[r2SCAN+rVV10] single Pt adatom at an A step (with a square microfacet) of Ag(111) (remark: the adatom is metastable, as it's lower once it enters or rearranges the surface): nearest-neighbour distance to Ag at the foot of the step = 2.65 angstrom, Bader net atomic charge at the bottom of the step = -0.48 e, Hirshfeld spin moment, absolute value, at the step's foot = 0.00 μB